Calculated properties

According to r²SCAN, Ca4Ag2AuBi in R-3m has a N(E) within ~0.4 eV of EF of 0.496 states/eV per atom, a modulus of rigidity (Hill average) of 18.75 GPa, a Hill-averaged Young's modulus of 48.75 GPa, a single-crystal elastic constant C11 of 76.07 GPa, a single-crystal elastic constant C12 of 32.49 GPa and a single-crystal elastic constant C13 of 28.08 GPa.

According to HSE06, ordered Si0.5Ge0.25Sn0.25 in P2/m has a calculated minimum vertical band gap of 0.443 eV.

According to HSE06, CaGeO3 in R-3 has a calculated band gap Eg of 5.73 eV.

At the r2SCAN+D3(BJ) level, the (100) facet of AlTi4 in Imma (4.4 Å film) shows a surface energy of 2.35 J/m2.

According to HSE06, the (100) surface of Li2SrAsH in Cmcm (6.3 Å film) has a calculated minimum vertical band gap of 2.002 eV.

At the SCAN level, Li3Na2O5Sb in Cm (remark: doubtful: it includes the strain energy of another functional's geometry) shows a ΔH_mix relative to Li5SbO5 (C2/m) and Na5SbO5 (C2/m) of 59.16 meV atom⁻¹.

At the LDA level, a neutral Y vacancy (site 2 of 2) in Y2ScInN4 in Pmm2 (32-atom cell, from the pure elements) (remark: doubtful: it includes the strain energy of another functional's geometry) shows a ΔEf of 9.16 eV.

According to HSE06, a neutral Al vacancy (next to 5 Al, 5 Cu and 2 Ir) in Al4Cu3Ir4Mo in C2 (36-atom cell) has a N(E) within ~0.4 eV of EF of 0.384 states/eV per atom.

According to HSE06, the (11-20) facet of GdOPZn in R-3m (9.7 Å film) has an E_vac − E_VBM of 4.35 eV.

According to r2SCAN+D3(BJ), Ga2OY4 in I4/mmm has a volume per atom of 22.7 Å³/atom.

According to rMS-RPBEl, a sheet of Hf2Ta2S3Se5 in Pm (2 layers) (remark: doubtful) has a workfunction of 5.07 eV.

According to HSE06, a two-dimensional crystal of CrSe6Ta2 in C2/m (2 layers) has a workfunction of 4.95 eV.

At the PBEsol level, a (100) thin film of PdSn2SrZn (about 9 Å thick (on the ordered crystal's own axes)) (remark: doubtful) shows a N(E) within ~0.2 eV of EF of 0.558 states/eV per atom.

According to PBEsol, GeSnSeTe in Cm has an a-axis lattice constant of 7.247 angstrom, a lattice parameter b of 4.181 angstrom, a cell length c of 14.12 angstrom, a density of 6.270 g/cc, a ⟨dNN⟩ of 2.854 angstrom and an average nearest-neighbor distance around Se (CN = 6) of 2.952 angstrom.

According to PBEsol, InGa6P3NSb3 in Cm (remark: doubtful: the cell and its end members may not have kept one structure) has a ΔH_mix relative to InGa6P4Sb3 (Cm) and InGa6N4Sb3 (Cm) of 35.87 meV atom⁻¹.

At the r²SCAN level, a neutral lattice vacancy (site 2 of 2) in Ir in C2/m (27-atom cell, from the pure elements) shows a ΔEf of 1.57 eV.